[DFT-r2SCAN] orthorhombic CoLa2O4, (001)-oriented surface: surface formation energy = 1.0 J m-2
[DFT-r2SCAN] AuLa2P2O in C2/m, (10-1)-oriented surface: surface formation energy = 0.8 J m-2
[DFT-r2SCAN] π-Al9FeMg3Si5, (0001)-oriented surface, without spin polarization: surface formation energy = 0.9 J m-2
[DFT-r2SCAN] FeMo11Si24 in C2, (010)-oriented surface (remark: may be polar): surface formation energy = 1.9 J m-2
[DFT-r2SCAN] ordered In1.5Al0.5O3 in R-3, (21-31)-oriented surface (remark: may be polar): surface formation energy = 1.3 J m-2
[DFT-r2SCAN] Hf3Ge2 in P4/mbm, (201)-oriented surface: surface formation energy = 1.9 J m-2
[r2SCAN+rVV10] In2GeTe in I-42d, (110)-oriented surface: surface formation energy = 0.6 J m-2
[DFT-r2SCAN] LaIrSi-type PtBaAs, (520)-oriented surface: surface formation energy = 0.7 J m-2